Simulation summary

TaCoSi in Pnma, neutral Ta vacancy, 24-atom cell
functional: MS0
electronic density of states near the Fermi level (within about 0.4 eV): 0.557 states/eV per atom

cubic Co1 Ru3 V4 in Im3̄m, cubic
functional: r2SCAN+rVV10
electronic density of states near the Fermi level (within about 0.4 eV): 0.917 states/eV per atom
DOS spin polarization near EF: 55.80 %
maximum site-projected spin moment: 1.596 Bohr magnetons

Sr3Au2 in R-3, Ag substituting for Au, 1 in 12
functional: GGA-PBEsol
electronic density of states near the Fermi level (within about 0.4 eV): 0.683 states/eV per atom

Ti3VSi8 in C2, Al substituting for Si (site 5 of 6), 1 in 24
functional: rev-vdW-DF2
electronic density of states near the Fermi level (within about 0.4 eV): 0.355 states/eV per atom

monoclinic Co1 Ni6 Pt7 in C2/m, monoclinic, copper substitutional on platinum (site 1 of 4), substituted fraction x = 1/21
functional: r²SCAN
electronic density of states near the Fermi level (within about 0.4 eV): 0.908 states/eV per atom
DOS spin polarization near EF: -57.41 %
maximum site-projected spin moment: 2.277 Bohr magnetons

monoclinic Cd1 Cs2 F6 K1 in C2/m, monoclinic, neutral interstitial oxygen atom, calculated in a cell of 30 atoms
functional: HSE03
electronic density of states near the Fermi level (within about 0.4 eV): 0.490 states/eV per atom

Ag2Cu in P-3m1, Pb substituting for Ag (site 2 of 3), 1 in 24
functional: r²SCAN
electronic density of states near the Fermi level (within about 0.4 eV): 0.276 states/eV per atom

A15 trimolybdenum silicide, rhodium substitutional on molybdenum, substituted fraction x = 1/24
functional: WC
electronic density of states near the Fermi level (within about 0.4 eV): 0.547 states/eV per atom